DFT results

Bi₂(SeO₃)₂(SeO₄) (space group C2/c); DFT (r2SCAN); root-mean-square displacement of Bi along one axis at 0 K 0.036 Å; root-mean-square displacement of Se along one axis at 0 K 0.040 Å; root-mean-square displacement of O along one axis at 0 K 0.069 Å
paracostibite CoSbS; DFT (r2SCAN); root-mean-square displacement of Co along one axis at 0 K 0.037 Å; root-mean-square displacement of Sb along one axis at 0 K 0.032 Å; root-mean-square displacement of S along one axis at 0 K 0.044 Å
CaGeO₃ (space group C2/c); DFT (r2SCAN); root-mean-square displacement of Ca along one axis at 0 K 0.049 Å; root-mean-square displacement of Ge along one axis at 0 K 0.036 Å; root-mean-square displacement of O along one axis at 0 K 0.059 Å
Ba3Er2Cu2PtO10 (space group C2/m); DFT (r2SCAN); root-mean-square displacement of Ba along one axis at 0 K 0.037 Å; root-mean-square displacement of Er along one axis at 0 K 0.030 Å; root-mean-square displacement of Cu along one axis at 0 K 0.039 Å; root-mean-square displacement of Pt along one axis at 0 K 0.026 Å; root-mean-square displacement of O along one axis at 0 K 0.057 Å
Li₂BaCaP₂ (space group P3̄m1); DFT (r2SCAN); root-mean-square displacement of Li along one axis at 0 K 0.095 Å; root-mean-square displacement of Ba along one axis at 0 K 0.042 Å; root-mean-square displacement of Ca along one axis at 0 K 0.056 Å; root-mean-square displacement of P along one axis at 0 K 0.055 Å
Ba₂HfSe₂S₂ (space group I4/mmm); r2SCAN+rVV10; root-mean-square displacement of Ba along one axis at 0 K 0.042 Å; root-mean-square displacement of Hf along one axis at 0 K 0.032 Å; root-mean-square displacement of Se along one axis at 0 K 0.048 Å; root-mean-square displacement of S along one axis at 0 K 0.056 Å
SrMnGe (space group P4/nmm); r2SCAN+rVV10; root-mean-square displacement of Sr along one axis at 0 K 0.043 Å; root-mean-square displacement of Mn along one axis at 0 K 0.047 Å; root-mean-square displacement of Ge along one axis at 0 K 0.043 Å
Ti₅Ga₃ (space group P6₃/mcm); DFT (r2SCAN); root-mean-square displacement of Ti along one axis at 0 K 0.044 Å; root-mean-square displacement of Ga along one axis at 0 K 0.040 Å
La₃MgAlSe₇ (space group P6₃); r2SCAN+rVV10; root-mean-square displacement of La along one axis at 0 K 0.038 Å; root-mean-square displacement of Mg along one axis at 0 K 0.058 Å; root-mean-square displacement of Al along one axis at 0 K 0.052 Å; root-mean-square displacement of Se along one axis at 0 K 0.043 Å
SrMgSbF (space group P4/nmm); DFT (r2SCAN); root-mean-square displacement of Sr along one axis at 0 K 0.046 Å; root-mean-square displacement of Mg along one axis at 0 K 0.059 Å; root-mean-square displacement of Sb along one axis at 0 K 0.040 Å; root-mean-square displacement of F along one axis at 0 K 0.066 Å
hexagonal YGaO3 (space group P63cm); DFT (r2SCAN); root-mean-square displacement of Y along one axis at 0 K 0.034 Å; root-mean-square displacement of Ga along one axis at 0 K 0.036 Å; root-mean-square displacement of O along one axis at 0 K 0.053 Å
pyrochlore Nd₂Zr₂O₇; DFT (r2SCAN); root-mean-square displacement of Nd along one axis at 0 K 0.036 Å; root-mean-square displacement of Zr along one axis at 0 K 0.033 Å; root-mean-square displacement of O along one axis at 0 K 0.057 Å
HfSnO4 (space group I-4m2); DFT (r2SCAN); root-mean-square displacement of Hf along one axis at 0 K 0.027 Å; root-mean-square displacement of Sn along one axis at 0 K 0.029 Å; root-mean-square displacement of O along one axis at 0 K 0.056 Å
AlSiTe3 (space group P-31m); r2SCAN+rVV10; root-mean-square displacement of Al along one axis at 0 K 0.059 Å; root-mean-square displacement of Si along one axis at 0 K 0.051 Å; root-mean-square displacement of Te along one axis at 0 K 0.040 Å
wolframite-type ScTaO₄; DFT (r2SCAN); root-mean-square displacement of Sc along one axis at 0 K 0.041 Å; root-mean-square displacement of Ta along one axis at 0 K 0.027 Å; root-mean-square displacement of O along one axis at 0 K 0.054 Å
Eu₂O₃ (space group C2/m); DFT (r2SCAN); root-mean-square displacement of Eu along one axis at 0 K 0.033 Å; root-mean-square displacement of O along one axis at 0 K 0.061 Å